Simulation summary

An ordered monolayer of the carboxylic acid C11H5F17O2 (R-COOH → RCOO* + H*, R = 1H,1H,2H,2H-perfluorodecyl, H* on a surface anion) on pristine (111) face of Cu₂O (2.15 molecules/nm², 2 per cell) was studied in rev-vdW-DF2 (remark: not checked against measurements; a non-stoichiometric surface may be more stable; protons moved, so the layer isn't quite the equation's product; includes a rearrangement of the surface), where its SAM formation energy per molecule vs the unfunctionalized surface and gas-phase precursor (negative if exothermic) equals -2.13 eV and its grafting energy per unit area from the vapour onto the ungrafted surface (negative = favourable) equals -4.6 eV/nm². Within rev-vdW-DF2, an ordered monolayer of the thiol C11H25NS (R-SH → RS* + ½ H2, R = 11-aminoundecyl) on bare Ru(0001) surface (5.29 molecules/nm², 1 per cell) (remark: not checked against measurements) is found to have a SAM formation energy per molecule vs the unfunctionalized surface and gas-phase precursor (negative if exothermic) of -3.08 eV, a grafting energy per unit area from the vapour onto the ungrafted surface (negative = favourable) of -16.3 eV/nm² and a work function Φ of the uncoated substrate of 5.35 eV. An ordered monolayer of the alkyne C10H18 (Si-H* + R-C≡CH → Si-CH=CHR*, R = octyl) on (100)-oriented silicon (2x1 reconstruction, each dimer atom passivated by one hydrogen atom) (3.38 molecules/nm², 2 per cell) was studied in optB88-vdW on rev-vdW-DF2 geometries (remark: not checked against measurements), where its SAM formation energy per molecule vs the unfunctionalized surface and gas-phase precursor (negative if exothermic) equals -2.87 eV. An ordered monolayer of the phosphonic acid C12H27O3P (R-PO(OH)2 → RPO3H* + ½ H2, R = dodecyl) on bare Cu(111) (5.21 molecules per nm², 2 per cell) was studied in BEEF-vdW on rev-vdW-DF2 geometries (remark: not checked against measurements), where its SAM formation energy per molecule vs the unfunctionalized surface and gas-phase precursor (negative if exothermic) equals -1.38 eV and its work function Φ of the uncoated substrate equals 4.99 eV. Within BEEF-vdW on rev-vdW-DF2 geometries, an ordered monolayer of the amine C12H27N (R-NH2 → RNH2*, R = dodecyl) on bare W(110) (4.04 molecules per nm², 2 per cell) (remark: not checked against measurements) is found to have a SAM formation energy per molecule vs the unfunctionalized surface and gas-phase precursor (negative if exothermic) of -1.45 eV and a work function Φ of the uncoated substrate of 5.07 eV. Within optB88-vdW on rev-vdW-DF2 geometries, an ordered monolayer of the amine C10H6F17N (R-NH2 → RNH2*, R = 1H,1H,2H,2H-perfluorodecyl) on bare Mo(110) surface (2.38 molecules/nm², 1 per cell) (remark: not checked against measurements) is found to have a SAM formation energy per molecule vs the unfunctionalized surface and gas-phase precursor (negative if exothermic) of -2.34 eV. Within BEEF-vdW on rev-vdW-DF2 geometries, an ordered monolayer of the thiol C12H26S (R-SH → RS* + H*, R = dodecyl, H* on a surface anion) on bare wurtzite ZnO(10-10) (3.98 molecules/nm², 2 per cell) (remark: not checked against measurements) is found to have a SAM formation energy per molecule vs the unfunctionalized surface and gas-phase precursor (negative if exothermic) of -2.35 eV. An ordered monolayer of the carboxylic acid C7H6O2 (R-COOH → RCOO* + ½ H2, R = phenyl) on pristine (100) face of TiN (3.74 molecules/nm², 1 per cell) was studied in optB88-vdW on rev-vdW-DF2 geometries (remark: not checked against measurements), where its SAM formation energy per molecule vs the unfunctionalized surface and gas-phase precursor (negative if exothermic) equals -2.84 eV. Within optB88-vdW on rev-vdW-DF2 geometries, an ordered monolayer of the phosphonic acid C4H11O3P (R-PO(OH)2 → RPO3H* + H*, R = butyl, H* on a surface anion) on bare monoclinic HfO2(001) (3.79 molecules per nm², 1 per cell) (remark: not checked against measurements; includes a rearrangement of the surface) is found to have a SAM formation energy per molecule vs the unfunctionalized surface and gas-phase precursor (negative if exothermic) of -3.89 eV. Within r2SCAN+rVV10 on rev-vdW-DF2 geometries, an ordered monolayer of the thiol C2H6S (R-SH → RS* + ½ H2, R = ethyl) on bare Co(0001) surface (4.76 molecules/nm², 1 per cell) (remark: not checked against measurements) is found to have a SAM formation energy per molecule vs the unfunctionalized surface and gas-phase precursor (negative if exothermic) of -1.81 eV and a work function Φ of the uncoated substrate of 5.11 eV. An ordered monolayer of the thiol C11H24S (R-SH → RS* + ½ H2, R = undecyl) on bare Au(111) (4.58 molecules per nm², 1 per cell) was studied in rev-vdW-DF2 (remark: not checked against measurements; without the metal adatoms that real thiolates bind; without the herringbone reconstruction), where its SAM formation energy per molecule vs the unfunctionalized surface and gas-phase precursor (negative if exothermic) equals -1.43 eV and its grafting energy per unit area from the vapour onto the ungrafted surface (negative = favourable) equals -6.6 eV/nm². Within r2SCAN+rVV10 on rev-vdW-DF2 geometries, an ordered monolayer of the silanetriol C8H20O3Si (O-H* + R-Si(OH)3 → O-Si(OH)2R* + H2O, R = octyl) on OH-terminated α-Al₂O₃(0001) with a bridging OH density of 15.3 nm⁻² (3.41 molecules/nm², 2 per cell) (remark: not checked against measurements; the silanes aren't cross-linked) is found to have a SAM formation energy per molecule vs the unfunctionalized surface and gas-phase precursor (negative if exothermic) of -1.00 eV.